monoclinic Cs₄Fe₂O₅ (cesium iron oxide) (space group C2/c, no. 15) | r²SCAN+U | energy of formation -1.66 eV per atom
NaTbSiS4 (space group P21/m) | r2SCAN | energy of formation -1.56 eV per atom